Simulation summary

We ran DFT-LDA on Sc2InGaO6 (R3) (remark: doubtful: it includes the strain energy of another functional's geometry) and found that its ΔH_mix relative to ScInO₃ (R32) and ScGaO₃ (R32) is -2.498 meV/atom.